Simulation summary

With RPBE, we obtain for the Σ5 [001] asymmetric tilt CSL boundary joining the (110) and (71̄0) planes in fcc copper (remark: the same calculation in r2SCAN missed its lab check) a grain boundary energy of 0.846 J/m².